Relaxed structures from a DFT study of the ligand transfer F* + SiHCl(CH3)2 → H* + SiFCl(CH3)2, which hands H to a top In atom (originally bonded to 6 F) on InF3(01-12)

They can include metastable forms and reference structures, such as a clean host or a free molecule. Learned potentials proposed many of the starting structures, and made any amorphous part.

A slab (2 C, 1 Cl, 72 F, 7 H, 24 In and 1 Si atoms), relaxed in r2SCAN+rVV10 with the first 24 atoms held:
107
Lattice="11.4597 0 0 5.7299 10.2496 0 0 0 27.5" pbc="T T F"
F 4.925 1.24 6.003
F 10.655 1.24 6.003
F 7.801 6.435 6
F 13.531 6.436 6
F 10.554 8.828 6.565
F 16.284 8.828 6.565
F 7.689 9.105 6.56
F 13.419 9.105 6.56
F 5.389 3.709 6.727
F 11.118 3.709 6.727
F 2.524 3.971 6.723
F 8.254 3.971 6.723
In 0.406 0.037 7.272
In 6.136 0.037 7.272
F 1.966 1.437 7.312
F 7.696 1.437 7.312
In 3.796 2.465 7.317
In 9.526 2.465 7.317
In 6.662 5.218 7.319
In 12.392 5.218 7.319
F 4.825 6.239 7.313
F 10.555 6.239 7.314
In 9 7.645 7.278
In 14.73 7.645 7.277
F 4.724 0.99 8.478
F 10.467 0.998 8.485
F 7.557 6.721 8.462
F 13.281 6.726 8.459
F 9.616 8.378 9.129
F 15.358 8.364 9.13
F 6.773 9.566 9.121
F 12.486 9.582 9.128
F 3.722 3.342 9.198
F 9.441 3.336 9.199
F 6.606 4.32 9.193
F 12.356 4.305 9.188
F 5.847 6.791 10.546
F 11.574 6.764 10.517
F 2.997 0.885 10.574
F 8.735 0.868 10.619
F 8.766 5.936 10.634
F 14.518 5.914 10.609
F 5.954 1.765 10.69
F 11.672 1.758 10.73
In 4.09 2.561 11.104
In 9.81 2.569 11.111
In 6.923 5.113 11.108
In 12.675 5.104 11.099
In 9.802 7.655 11.087
In 15.511 7.657 11.105
In 6.944 10.234 11.089
In 12.66 10.24 11.106
F 13.641 8.459 11.475
F 5.084 4.301 11.595
F 10.816 4.315 11.561
F 7.993 8.524 11.598
F 10.854 9.364 11.606
F 16.607 9.352 11.572
F 2.316 3.448 11.688
F 8.034 3.464 11.67
F 1.467 0.684 13.045
F 4.288 1.803 13.048
F 7.217 5.908 13.019
F 13.007 5.87 13.017
F 4.383 6.837 13.001
F 10.173 6.894 12.995
F 7.108 0.681 13.067
F 9.927 1.886 13.088
F 12.015 3.471 13.723
F 14.89 9.221 13.681
F 6.356 3.482 13.761
F 9.211 9.227 14.089
F 6.116 8.749 14.6
F 12.107 8.62 14.672
F 3.411 3.941 14.82
In 4.915 2.493 14.907
In 10.539 2.628 14.939
In 13.026 4.899 14.863
In 7.187 5.041 14.903
In 10.259 7.645 14.92
In 15.782 7.734 14.876
In 7.592 10.209 14.927
In 13.486 10.167 14.892
F 9.06 4.094 14.97
F 8.443 6.637 15.405
F 11.4 6.049 15.474
F 14.242 6.446 15.495
F 6.118 0.97 15.641
F 11.708 1.054 15.584
F 3.28 1.371 15.618
F 8.93 1.476 15.609
F 5.632 6.282 15.558
F 6.078 3.748 16.195
F 11.911 3.664 16.201
F 14.688 8.985 16.176
H 7.945 9.175 16.446
F 10.03 8.502 16.777
Si 8.402 8.862 17.912
H 7.575 6.558 17.98
H 3.565 0.864 18.215
H 9.337 6.576 18.253
C 8.399 7.09 18.457
Cl 6.4 9.393 18.496
H 10.441 9.91 18.817
C 9.386 10.175 18.764
H 8.2 7.079 19.531
H 3.258 0.088 19.766

A slab (2 C, 1 Cl, 72 F, 7 H, 24 In and 1 Si atoms), relaxed in r2SCAN+rVV10 with the first 24 atoms held:
107
Lattice="11.4597 0 0 5.7299 10.2496 0 0 0 27.5" pbc="T T F"
F 4.925 1.24 6.003
F 10.655 1.24 6.003
F 7.801 6.435 6
F 13.531 6.436 6
F 10.554 8.828 6.565
F 16.284 8.828 6.565
F 7.689 9.105 6.56
F 13.419 9.105 6.56
F 5.389 3.709 6.727
F 11.118 3.709 6.727
F 2.524 3.971 6.723
F 8.254 3.971 6.723
In 0.406 0.037 7.272
In 6.136 0.037 7.272
F 1.966 1.437 7.312
F 7.696 1.437 7.312
In 3.796 2.465 7.317
In 9.526 2.465 7.317
In 6.662 5.218 7.319
In 12.392 5.218 7.319
F 4.825 6.239 7.313
F 10.555 6.239 7.314
In 9 7.645 7.278
In 14.73 7.645 7.277
F 4.728 0.994 8.483
F 10.465 1.006 8.487
F 7.555 6.724 8.462
F 13.291 6.716 8.462
F 9.638 8.379 9.117
F 15.351 8.369 9.128
F 6.769 9.613 9.14
F 12.488 9.571 9.124
F 3.71 3.328 9.204
F 9.442 3.342 9.195
F 6.616 4.301 9.184
F 12.351 4.3 9.186
F 5.828 6.752 10.513
F 11.573 6.757 10.505
F 3.013 0.855 10.649
F 8.725 0.862 10.598
F 8.789 5.897 10.601
F 14.511 5.905 10.623
F 5.948 1.749 10.718
F 11.689 1.748 10.752
In 4.089 2.56 11.112
In 9.814 2.553 11.091
In 6.94 5.103 11.092
In 12.664 5.097 11.098
In 9.791 7.639 11.069
In 15.516 7.644 11.092
In 6.946 10.222 11.146
In 12.662 10.222 11.102
F 7.924 8.428 11.46
F 13.657 8.455 11.503
F 5.092 4.3 11.58
F 10.814 4.296 11.565
F 10.867 9.329 11.6
F 16.593 9.34 11.58
F 8.039 3.446 11.669
F 2.315 3.45 11.688
F 7.248 5.902 13.001
F 12.995 5.896 13.01
F 10.175 6.843 12.963
F 4.427 6.886 13.009
F 1.377 0.547 13.149
F 7.113 0.639 13.074
F 4.246 1.833 13.077
F 9.948 1.828 13.051
F 6.32 3.483 13.731
F 12.037 3.491 13.714
F 9.072 9.164 13.745
F 14.915 9.231 13.735
In 10.108 7.713 14.838
F 11.944 8.74 14.804
In 4.89 2.547 14.915
In 10.578 2.57 14.884
F 3.312 3.934 14.936
F 9.045 3.989 14.861
In 7.204 4.994 14.873
In 12.946 4.97 14.871
In 4.337 7.733 14.905
In 13.472 10.165 14.918
F 6.174 8.731 15.025
In 7.734 10.124 15.05
F 8.471 6.511 15.446
F 5.584 6.191 15.471
F 11.362 6.217 15.473
F 14.212 6.478 15.483
F 11.873 1.126 15.59
F 9.02 1.4 15.626
F 6.167 1.064 15.652
F 3.352 1.358 15.665
F 6.091 3.746 16.198
F 11.778 3.769 16.18
F 9.116 8.923 16.214
F 14.649 8.957 16.208
H 1.684 0.001 17.323
H 2.605 2.887 17.708
H 4.641 0.462 17.978
H 12.443 2.719 18.38
C 2.029 2.452 18.528
Si 2.267 0.619 18.563
C 4.025 0.099 18.803
H 9.841 9.263 18.84
H 2.373 2.893 19.466
H 4.41 0.512 19.738
Cl 6.83 10.058 20.06

A slab (2 C, 1 Cl, 72 F, 7 H, 24 In and 1 Si atoms), relaxed in r2SCAN+rVV10 with the first 24 atoms held:
107
Lattice="11.4597 0 0 5.7299 10.2496 0 0 0 27.5" pbc="T T F"
F 4.925 1.24 6.003
F 10.655 1.24 6.003
F 7.801 6.435 6
F 13.531 6.436 6
F 10.554 8.828 6.565
F 16.284 8.828 6.565
F 7.689 9.105 6.56
F 13.419 9.105 6.56
F 5.389 3.709 6.727
F 11.118 3.709 6.727
F 2.524 3.971 6.723
F 8.254 3.971 6.723
In 0.406 0.037 7.272
In 6.136 0.037 7.272
F 1.966 1.437 7.312
F 7.696 1.437 7.312
In 3.796 2.465 7.317
In 9.526 2.465 7.317
In 6.662 5.218 7.319
In 12.392 5.218 7.319
F 4.825 6.239 7.313
F 10.555 6.239 7.314
In 9 7.645 7.278
In 14.73 7.645 7.277
F 4.726 0.991 8.482
F 10.468 1.008 8.488
F 7.557 6.721 8.463
F 13.29 6.718 8.462
F 9.639 8.369 9.122
F 15.353 8.375 9.125
F 6.766 9.608 9.138
F 12.489 9.568 9.121
F 3.712 3.326 9.206
F 9.437 3.342 9.195
F 6.614 4.3 9.184
F 12.354 4.303 9.188
F 5.827 6.751 10.509
F 11.577 6.758 10.516
F 3.012 0.857 10.64
F 8.727 0.86 10.599
F 8.787 5.897 10.609
F 14.513 5.903 10.62
F 5.948 1.749 10.71
F 11.684 1.744 10.757
In 4.089 2.558 11.115
In 9.811 2.553 11.091
In 6.937 5.103 11.091
In 12.667 5.097 11.104
In 9.793 7.636 11.08
In 15.515 7.644 11.084
In 6.948 10.219 11.142
In 12.66 10.222 11.096
F 7.925 8.425 11.461
F 13.658 8.456 11.496
F 5.093 4.298 11.584
F 10.811 4.299 11.554
F 10.866 9.331 11.601
F 16.597 9.334 11.586
F 2.313 3.447 11.693
F 8.036 3.446 11.671
F 7.245 5.902 13.004
F 13.007 5.904 13.013
F 10.179 6.845 12.979
F 4.428 6.876 12.999
F 1.401 0.548 13.137
F 7.114 0.638 13.066
F 4.258 1.827 13.075
F 9.936 1.845 13.057
F 6.322 3.477 13.74
F 12.014 3.524 13.71
F 14.902 9.224 13.729
F 9.074 9.15 13.751
F 11.963 8.718 14.816
In 4.879 2.548 14.923
In 10.571 2.593 14.886
F 3.339 3.977 14.881
F 9.051 4.015 14.89
In 7.196 4.996 14.874
In 12.957 4.976 14.875
In 4.338 7.729 14.886
In 10.111 7.71 14.861
In 13.466 10.169 14.911
F 6.18 8.716 15.008
In 7.739 10.124 15.044
F 11.821 1.094 15.527
F 5.576 6.189 15.478
F 11.348 6.19 15.481
F 8.448 6.528 15.462
F 14.202 6.504 15.495
F 6.155 1.056 15.635
F 3.305 1.398 15.644
F 9.001 1.417 15.625
F 6.093 3.745 16.202
F 11.831 3.737 16.191
F 9.145 8.946 16.228
F 14.686 8.987 16.208
H 7.36 10.163 17.186
H 10.207 0.832 17.772
H 4.936 8.18 17.763
H 6.577 7.506 17.927
H 11.414 1.986 18.381
C 5.854 8.2 18.356
Si 6.525 9.926 18.408
C 10.972 0.999 18.534
H 5.6 7.858 19.361
H 10.494 0.982 19.515
Cl 7.895 10.098 19.934

A slab (71 F, 1 H and 24 In atoms), relaxed in r2SCAN+rVV10 with the first 24 atoms held:
96
Lattice="11.4597 0 0 5.7299 10.2496 0 0 0 27.5" pbc="T T F"
F 4.925 1.24 6.003
F 10.655 1.24 6.003
F 7.801 6.435 6
F 13.531 6.436 6
F 10.554 8.828 6.565
F 16.284 8.828 6.565
F 7.689 9.105 6.56
F 13.419 9.105 6.56
F 5.389 3.709 6.727
F 11.118 3.709 6.727
F 2.524 3.971 6.723
F 8.254 3.971 6.723
In 0.406 0.037 7.272
In 6.136 0.037 7.272
F 1.966 1.437 7.312
F 7.696 1.437 7.312
In 3.796 2.465 7.317
In 9.526 2.465 7.317
In 6.662 5.218 7.319
In 12.392 5.218 7.319
F 4.825 6.239 7.313
F 10.555 6.239 7.314
In 9 7.645 7.278
In 14.73 7.645 7.277
F 4.716 0.985 8.476
F 10.473 1.012 8.491
F 7.542 6.746 8.454
F 13.291 6.717 8.459
F 9.618 8.434 9.095
F 15.377 8.356 9.124
F 12.465 9.567 9.126
F 3.717 3.328 9.205
F 9.428 3.322 9.202
F 6.604 4.326 9.194
F 12.372 4.276 9.172
F 6.765 9.63 9.171
F 11.562 6.717 10.429
F 3.004 0.849 10.64
F 8.728 0.831 10.63
F 8.758 5.897 10.563
F 14.521 5.884 10.599
F 5.861 6.775 10.565
F 5.952 1.73 10.678
F 11.686 1.718 10.815
In 9.798 7.618 10.988
In 4.092 2.546 11.105
In 9.811 2.533 11.099
In 6.931 5.093 11.123
In 12.674 5.084 11.082
In 15.511 7.634 11.092
In 12.648 10.208 11.11
In 6.959 10.2 11.204
F 13.619 8.408 11.403
F 10.812 4.29 11.514
F 5.097 4.281 11.6
F 8.014 8.46 11.597
F 10.877 9.263 11.639
F 16.597 9.32 11.611
F 2.325 3.448 11.705
F 8.037 3.437 11.663
F 10.169 6.739 12.853
F 4.349 1.796 13.027
F 7.286 5.902 13.033
F 12.948 5.894 13.002
F 4.352 6.78 12.977
F 7.045 0.616 13.085
F 9.894 1.865 13.082
F 1.541 0.545 13.193
F 11.976 3.492 13.688
F 14.709 9.11 13.653
F 6.392 3.491 13.771
F 9.303 9.203 14.144
F 6.013 8.752 14.51
F 3.473 4.048 14.691
In 10.249 7.535 14.712
In 13.042 4.875 14.827
In 15.75 7.71 14.835
In 4.909 2.522 14.893
In 10.529 2.62 14.919
In 7.198 5.05 14.924
F 11.998 8.628 14.946
In 13.454 10.168 14.925
F 9.087 4.133 14.965
In 7.586 10.114 15.156
F 11.379 6.043 15.455
F 5.642 6.289 15.54
F 14.193 6.463 15.494
F 8.511 6.659 15.465
F 11.612 1.042 15.591
F 3.256 1.513 15.577
F 8.871 1.514 15.588
F 6.114 1.003 15.662
F 11.94 3.67 16.169
F 6.083 3.77 16.201
F 14.716 9.008 16.165
H 7.948 9.311 16.628

A molecule (2 C, 1 Cl, 1 F, 6 H and 1 Si atoms), relaxed in r2SCAN+rVV10:
11
pbc="F F F"
F -0.546 1.293 -1.496
Si -0.217 0.587 -0.104
Cl -0.635 1.969 1.363
C -1.34 -0.862 0.09
H -1.163 -1.369 1.04
H -2.384 -0.548 0.063
H -1.177 -1.58 -0.716
C 1.583 0.19 -0.065
H 1.832 -0.532 -0.846
H 2.179 1.089 -0.228
H 1.867 -0.236 0.898

A slab (2 C, 1 Cl, 72 F, 7 H, 24 In and 1 Si atoms), relaxed in r2SCAN+rVV10 with the first 24 atoms held:
107
Lattice="11.4597 0 0 5.7299 10.2496 0 0 0 27.5" pbc="T T F"
F 4.925 1.24 6.003
F 10.655 1.24 6.003
F 7.801 6.435 6
F 13.531 6.436 6
F 10.554 8.828 6.565
F 16.284 8.828 6.565
F 7.689 9.105 6.56
F 13.419 9.105 6.56
F 5.389 3.709 6.727
F 11.118 3.709 6.727
F 2.524 3.971 6.723
F 8.254 3.971 6.723
In 0.406 0.037 7.272
In 6.136 0.037 7.272
F 1.966 1.437 7.312
F 7.696 1.437 7.312
In 3.796 2.465 7.317
In 9.526 2.465 7.317
In 6.662 5.218 7.319
In 12.392 5.218 7.319
F 4.825 6.239 7.313
F 10.555 6.239 7.314
In 9 7.645 7.278
In 14.73 7.645 7.277
F 4.712 0.98 8.475
F 10.479 1.02 8.493
F 7.546 6.738 8.457
F 13.287 6.718 8.459
F 9.621 8.407 9.109
F 15.371 8.364 9.122
F 12.473 9.559 9.118
F 3.72 3.33 9.204
F 9.435 3.337 9.196
F 6.604 4.322 9.192
F 12.37 4.271 9.17
F 6.768 9.637 9.172
F 11.571 6.727 10.457
F 8.733 0.844 10.605
F 3.004 0.859 10.636
F 8.767 5.909 10.585
F 14.528 5.89 10.585
F 5.857 6.778 10.555
F 5.962 1.743 10.657
F 11.69 1.727 10.82
In 9.807 7.628 11.026
In 4.103 2.547 11.103
In 9.814 2.543 11.09
In 6.934 5.101 11.113
In 12.683 5.083 11.071
In 15.512 7.64 11.088
In 12.656 10.219 11.093
In 6.964 10.209 11.209
F 13.627 8.423 11.418
F 10.821 4.295 11.523
F 5.105 4.281 11.606
F 8.015 8.471 11.609
F 10.876 9.3 11.624
F 16.603 9.325 11.595
F 8.042 3.447 11.657
F 2.336 3.451 11.704
F 10.162 6.794 12.912
F 4.36 1.783 13.021
F 7.258 5.897 13.029
F 12.976 5.881 12.988
F 4.338 6.768 12.969
F 7.085 0.662 13.051
F 9.88 1.871 13.074
F 1.532 0.55 13.203
F 14.796 9.149 13.636
F 11.99 3.462 13.683
F 6.41 3.464 13.776
F 9.302 9.235 14.194
F 6.039 8.718 14.495
F 3.495 4.028 14.676
F 12.1 8.592 14.742
In 13.066 4.853 14.795
In 10.267 7.58 14.794
In 15.763 7.7 14.822
In 4.924 2.492 14.89
In 10.523 2.616 14.907
In 7.197 5.04 14.914
In 13.478 10.168 14.871
F 9.093 4.126 15.004
In 7.574 10.115 15.169
F 11.434 6.039 15.437
F 5.631 6.267 15.549
F 14.219 6.433 15.506
F 8.495 6.633 15.454
F 6.11 0.945 15.644
F 11.579 1.035 15.591
F 3.263 1.511 15.593
F 8.864 1.509 15.589
F 14.701 8.984 16.148
F 6.093 3.745 16.202
F 11.945 3.671 16.166
H 7.813 9.372 16.692
F 10.357 8.168 16.952
H 13.097 7.122 17.521
H 10.518 5.15 17.588
H 9.003 5.829 18.228
C 10.082 5.767 18.376
Si 10.826 7.444 18.365
C 12.654 7.581 18.407
H 12.965 8.627 18.434
H 10.265 5.282 19.337
H 13.057 7.087 19.294
Cl 9.969 8.621 19.797

A slab (2 C, 1 Cl, 72 F, 7 H, 24 In and 1 Si atoms), relaxed in r2SCAN+rVV10 with the first 24 atoms held:
107
Lattice="11.4597 0 0 5.7299 10.2496 0 0 0 27.5" pbc="T T F"
F 4.925 1.24 6.003
F 10.655 1.24 6.003
F 7.801 6.435 6
F 13.531 6.436 6
F 10.554 8.828 6.565
F 16.284 8.828 6.565
F 7.689 9.105 6.56
F 13.419 9.105 6.56
F 5.389 3.709 6.727
F 11.118 3.709 6.727
F 2.524 3.971 6.723
F 8.254 3.971 6.723
In 0.406 0.037 7.272
In 6.136 0.037 7.272
F 1.966 1.437 7.312
F 7.696 1.437 7.312
In 3.796 2.465 7.317
In 9.526 2.465 7.317
In 6.662 5.218 7.319
In 12.392 5.218 7.319
F 4.825 6.239 7.313
F 10.555 6.239 7.314
In 9 7.645 7.278
In 14.73 7.645 7.277
F 4.714 0.983 8.476
F 10.48 1.02 8.493
F 7.548 6.735 8.457
F 13.285 6.72 8.459
F 9.619 8.401 9.114
F 15.373 8.362 9.123
F 12.474 9.569 9.123
F 3.722 3.334 9.202
F 9.432 3.338 9.195
F 6.603 4.32 9.191
F 12.372 4.27 9.168
F 6.766 9.626 9.167
F 11.571 6.731 10.465
F 8.733 0.846 10.614
F 2.999 0.862 10.621
F 8.766 5.914 10.593
F 14.533 5.889 10.581
F 5.859 6.781 10.553
F 5.966 1.744 10.664
F 11.689 1.729 10.815
In 9.808 7.63 11.038
In 4.103 2.545 11.098
In 9.815 2.548 11.089
In 6.932 5.102 11.109
In 12.687 5.085 11.068
In 15.513 7.639 11.091
In 12.658 10.219 11.103
In 6.961 10.208 11.195
F 13.626 8.42 11.413
F 10.819 4.303 11.511
F 5.105 4.278 11.605
F 8.014 8.477 11.613
F 10.872 9.308 11.624
F 16.6 9.327 11.598
F 2.338 3.45 11.7
F 8.043 3.453 11.657
F 10.153 6.813 12.932
F 4.357 1.768 13.011
F 7.253 5.897 13.03
F 12.991 5.883 12.979
F 4.356 6.769 12.97
F 7.072 0.631 13.075
F 9.878 1.875 13.07
F 1.541 0.556 13.186
F 14.77 9.129 13.646
F 11.98 3.471 13.664
F 6.413 3.449 13.766
F 9.311 9.215 14.23
F 6.049 8.705 14.49
F 3.517 4.034 14.643
In 13.082 4.844 14.782
In 10.268 7.555 14.837
In 4.304 7.696 14.828
F 12.082 8.583 14.843
In 4.922 2.481 14.877
In 10.526 2.621 14.901
In 7.18 5.029 14.904
In 13.476 10.156 14.905
F 9.081 4.121 15.013
In 7.567 10.126 15.145
F 11.401 5.966 15.39
F 14.217 6.431 15.491
F 8.476 6.614 15.486
F 11.551 1.01 15.562
F 3.247 1.524 15.577
F 8.86 1.517 15.584
F 5.642 6.276 15.573
F 6.106 0.951 15.653
F 12.001 3.621 16.145
F 6.081 3.742 16.194
F 14.731 8.989 16.16
H 7.816 9.422 16.681
F 10.248 7.965 17.062
H 9.637 4.966 17.394
H 7.414 7.232 17.941
H 11.269 5.237 17.997
C 10.214 5.392 18.218
Si 9.803 7.165 18.441
C 8.039 7.532 18.784
H 7.875 8.593 18.97
H 9.968 4.845 19.131
H 7.722 6.974 19.668
Cl 11.008 8.014 19.857
